- amorphous InGaZnO4 (cooled at 270 K/ps), Ga atom (bonded to 4 O at 1.83 to 1.92 Å), defect-free, quenched sample 1: LAK on r2SCAN geometries (remark: such values missed their lab check; a learned potential made the glass) C_Q (e²qQ/h) of ⁷¹Ga 10.6 MHz